First-principles data

Crystal  Space group  Functional  Density of states within about 0.2 eV of the Fermi energy [states/eV per atom]  Hill shear modulus [GPa]  Hill-averaged Young's modulus [GPa]  C11 [GPa]  C12 [GPa]  C13 [GPa]
LaRhZnGe2  I-4m2  PBEsol  0.537  47.11  124.1  173.0  71.17  89.70